Computed values

- trigonal Cl6InPdRb (space group P312): r2SCAN+rVV10 ab-plane effective electron mass 34 m₀, m_e*[001] 29 m₀